Computed values

Ti2PtAu (P4/mmm)
functional: r2SCAN
real part of the dielectric function at 633 nm: -4.0
ε_2 at 633 nm: 18

Ti2Pt9Cu (P4/mmm)
functional: r2SCAN
real part of the dielectric function at 633 nm: 2.9
ε_2 at 633 nm: 41

Pt3AgB (Imm2)
functional: r2SCAN
real part of the dielectric function at 633 nm: -6.8
ε_2 at 633 nm: 19

V4MoMn (P4/mmm)
functional: r2SCAN
real part of the dielectric function at 633 nm: -0.08
ε_2 at 633 nm: 31

Ti3Rh2Au3 (P-62m)
functional: r2SCAN
real part of the dielectric function at 633 nm: 3.0
ε_2 at 633 nm: 21

AgSn3Se4 (Cmmm)
functional: r²SCAN+rVV10
real part of the dielectric function at 633 nm: 11
ε_2 at 633 nm: 21

Ti4PSe5 (C2/m)
functional: r2SCAN
real part of the dielectric function at 633 nm: 1.9
ε_2 at 633 nm: 13

Sr2Pd4GaSb3 (P-4m2)
functional: r2SCAN
real part of the dielectric function at 633 nm: -6.1
ε_2 at 633 nm: 9.4

ZrIrGe2 (Immm)
functional: r2SCAN
real part of the dielectric function at 633 nm: 12
ε_2 at 633 nm: 20

Mg4Au2Ga (R-3m)
functional: r2SCAN
real part of the dielectric function at 633 nm: -28
ε_2 at 633 nm: 24

Sr3Ca2Pt2 (C2/m)
functional: r2SCAN
real part of the dielectric function at 633 nm: -7.6
ε_2 at 633 nm: 9.9

BaMg6Si2 (P4/mmm)
functional: r2SCAN
real part of the dielectric function at 633 nm: -8.7
ε_2 at 633 nm: 29

LaCuAl (P21/c)
functional: r2SCAN
real part of the dielectric function at 633 nm: -2.5
ε_2 at 633 nm: 19

Zr3Mn3Ge2Si (P-62m)
functional: r2SCAN
real part of the dielectric function at 633 nm: 3.7
ε_2 at 633 nm: 22

ScRh3C (Pm-3m)
functional: r2SCAN
real part of the dielectric function at 633 nm: 20
ε_2 at 633 nm: 27

LaMg2GeSi (I4mm)
functional: r2SCAN
real part of the dielectric function at 633 nm: 5.7
ε_2 at 633 nm: 18

MgVFe4 (F-43m)
functional: r2SCAN
real part of the dielectric function at 633 nm: -3.3
ε_2 at 633 nm: 25

La6CuZn5 (Immm)
functional: r2SCAN
real part of the dielectric function at 633 nm: -3.2
ε_2 at 633 nm: 20

SrMg2Zn9 (R-3m)
functional: r2SCAN
real part of the dielectric function at 633 nm: -13
ε_2 at 633 nm: 38

Sr2Ir3PtSi4 (P-4m2)
functional: r2SCAN
real part of the dielectric function at 633 nm: -8.7
ε_2 at 633 nm: 11

MgFeP (P4/nmm)
functional: r2SCAN
real part of the dielectric function at 633 nm: 15
ε_2 at 633 nm: 15

CaAu4ZnAl2 (R-3m)
functional: r2SCAN
real part of the dielectric function at 633 nm: -13
ε_2 at 633 nm: 15

Y4Rh2Zn (P4/mmm)
functional: r2SCAN
real part of the dielectric function at 633 nm: -5.0
ε_2 at 633 nm: 10

Sc6WTe2 (P-62m)
functional: r2SCAN
real part of the dielectric function at 633 nm: 0.03
ε_2 at 633 nm: 24